DFT results

When the (111) surface of Au (Fm-3m) is measured, the work function is 5.3 eV (single crystal, (111) face). When the (111) surface of Au (Fm-3m) (9.5 Å film) is calculated with PBE+D4, the E_vac − EF is 5.23 eV.
We ran PBEsol on the (010) surface of AgGaSeTe (Cm) (5.9 Å film) (remark: doubtful: the cells may differ in a second way, such as a distortion that only some of them made, so their differences needn't come from the stated change) and found that its E_vac − EF is 4.67 eV.
In the lab, VC (Fm-3m) shows a work function of 3.85 eV (298 K). When rock-salt VC(001) (Fm3̄m) (10.3 Å thick film) is calculated with PBEsol, the E_vac − EF is 4.34 eV.
When the (001) surface of WMo2Si6 (C222) (6.6 Å film) is calculated with PBE, the E_vac − EF is 4.30 eV.
When a phosphorus substitutional on selenium (PSe) in a sheet of MoSe₂ (12.5% P doping) is calculated with r2SCAN (remark: doubtful), the E_vac − EF is 5.59 eV.
We ran r2SCAN on the (11-20) surface of CoNiSi4 (R-3m) (9.4 Å film) and found that its E_vac − EF is 5.08 eV.
When a 2D sheet of monoclinic WNbS₃Se (C2/m) (1L) is calculated with rev-vdW-DF2 (remark: doubtful), the E_vac − EF is 5.84 eV.
Measurements on Ag (phase not stated) find a work function of 4.3 eV (in vacuum). When the (0001) surface of Ag (R-3m) (7.1 Å film) is calculated with PBEsol (remark: doubtful), the E_vac − EF is 4.64 eV.